PBEsol run on ordered Ta₀.₀₆₂₅Nb₀.₉₃₇₅ in Cmmm, neutral O interstitial, 32-atom supercell finished: DOS near EF (about ±0.4 eV) = 1.167 states/eV per atom
HSE06 run on Au₂Ag₃ in C2/m, neutral B interstitial, 30-atom supercell finished: DOS near EF (about ±0.4 eV) = 0.241 states/eV per atom
PBEsol run on V₄C₂PS in P6̄m2, substitutional B impurity at the C site, 1 out of 8 finished: DOS near EF (about ±0.4 eV) = 0.571 states/eV per atom
TM run on NbTi₂Si₃C₆ in P3m1, neutral Nb vacancy defect, 48-atom supercell finished: DOS near EF (about ±0.4 eV) = 0.162 states/eV per atom
PBEsol run on PdRhSe₃ in R3̄, substitutional Sc impurity at the Rh site, 1 out of 6 finished: DOS near EF (about ±0.4 eV) = 0.556 states/eV per atom
HSE06 run on Hf₆PtIn₂ in P6̄2m, neutral Pt on the In site, 27-atom supercell finished: DOS near EF (about ±0.4 eV) = 0.618 states/eV per atom
HISS run on La₂Ir₄ZnGe₃ in P4̄m2 finished: DOS near EF (about ±0.4 eV) = 0.428 states/eV per atom
PBEsol run on Fe₃Al₂Si in P6₃/mmc finished: DOS near EF (about ±0.4 eV) = 0.628 states/eV per atom, spin polarization around the Fermi energy = -33.26 %, maximum local spin moment = 1.479 μB
r2SCAN-L run on Cr3Si-type Nb₃Al, substitutional Ga impurity at the Al site, 12.5% Ga substitution (remark: doubtful: the cells may differ in a second way, such as a distortion that only some of them made, so their differences needn't come from the stated change) finished: DOS near EF (about ±0.4 eV) = 1.252 states/eV per atom
SCAN+rVV10 run on TiCu₂ in Cmcm, (010) surface plane, film 9.0 angstroms in thickness finished: DOS near EF (about ±0.4 eV) = 0.605 states/eV per atom
HSE06 run on ordered Zr₃In₀.₅Al₀.₅ in Pm3̄, substitutional Hf impurity at the Zr site, 1 out of 24 finished: DOS near EF (about ±0.4 eV) = 0.860 states/eV per atom
r2SCAN run on Pd5AuIn3 in P63/mcm finished: DOS near EF (about ±0.4 eV) = 0.337 states/eV per atom
HSE06 run on LaGa6Al in P4/mmm, neutral H interstitial, 32-atom cell finished: DOS near EF (about ±0.4 eV) = 0.286 states/eV per atom
r2SCAN-L run on NiTeBr in P-1 finished: DOS near EF (about ±0.4 eV) = 0.837 states/eV per atom
WC run on Co₇Pt in Fm3̄m finished: DOS near EF (about ±0.4 eV) = 1.190 states/eV per atom, spin polarization around the Fermi energy = -63.37 %, maximum local spin moment = 1.784 μB
PBEsol run on BaScIrO6 in P312, neutral Ir interstitial, 27-atom cell finished: DOS near EF (about ±0.4 eV) = 0.395 states/eV per atom, spin polarization around the Fermi energy = -2.61 %, net spin magnetic moment per cell = 8.739 μB, maximum local spin moment = 1.265 μB
MS2 run on RuRh2 in P-3m1, neutral N interstitial, 27-atom cell finished: DOS near EF (about ±0.4 eV) = 1.014 states/eV per atom
r2SCAN run on FeGe2 in I4/mcm, Sb substituting for Fe, 1 in 8 finished: DOS near EF (about ±0.4 eV) = 0.433 states/eV per atom, spin polarization around the Fermi energy = -1.10 %, net spin magnetic moment per cell = 13.69 μB, maximum local spin moment = 2.506 μB
MS0 run on Sc₃RuPd₂ in P4/mmm, neutral Ru vacancy defect, 24-atom supercell finished: DOS near EF (about ±0.4 eV) = 0.528 states/eV per atom
PBEsol+D3(BJ) run on La₂AgGa₁₀ in C2/m finished: DOS near EF (about ±0.4 eV) = 0.308 states/eV per atom
r2SCAN run on MnFe₆Ge in P6̄m2 finished: DOS near EF (about ±0.4 eV) = 0.644 states/eV per atom, spin polarization around the Fermi energy = -48.41 %, maximum local spin moment = 3.836 μB
r2SCAN run on MoN in P3m1, substitutional Cr impurity at the Mo site, 1 out of 18 finished: DOS near EF (about ±0.4 eV) = 0.524 states/eV per atom, spin polarization around the Fermi energy = 2.29 %, net spin magnetic moment per cell = 2.773 μB, maximum local spin moment = 2.720 μB
revTPSS run on Ta₂VRu₅ in Pbam, substitutional Hf impurity at the vanadium site, 1 out of 4 finished: DOS near EF (about ±0.4 eV) = 0.567 states/eV per atom
HSE06 run on Ti₆FeIn₂ in P6̄2m, neutral Fe on the In site, 27-atom supercell finished: DOS near EF (about ±0.4 eV) = 0.756 states/eV per atom
r2SCAN run on Nb2Ru3Ni3Al4 in P1, neutral Ru-on-Ni antisite (site 2 of 3), 36-atom cell finished: DOS near EF (about ±0.4 eV) = 0.497 states/eV per atom
HSE06 run on G-phase MnAl₁₂, substitutional Tl impurity at the Al site, 8.33% Tl substitution finished: DOS near EF (about ±0.4 eV) = 0.239 states/eV per atom
PBEsol run on YRhAu2 in P4/mmm, neutral Au vacancy, 32-atom cell finished: DOS near EF (about ±0.4 eV) = 0.167 states/eV per atom
r2SCAN run on 211 MAX phase Nb₂AlC, substitutional Sb impurity at the Al site, 1 out of 8 finished: DOS near EF (about ±0.4 eV) = 0.372 states/eV per atom
r2SCAN+SOC run on RhCu₂Al₃ in P4/mmm finished: DOS near EF (about ±0.4 eV) = 0.312 states/eV per atom
rVV10 run on WVS3Se in Imm2, As substituting for S (site 2 of 3), 1 in 12 finished: DOS near EF (about ±0.4 eV) = 0.364 states/eV per atom, spin polarization around the Fermi energy = -1.12 %, net spin magnetic moment per cell = 3.036 μB, maximum local spin moment = 0.680 μB
r2SCAN run on AgCu₃Ni₂Sn₂ in C2/m finished: DOS near EF (about ±0.4 eV) = 0.351 states/eV per atom
r2SCAN+rVV10 run on Sr₂TaNbO₆ in Fm3̄m finished: DOS near EF (about ±0.4 eV) = 0.252 states/eV per atom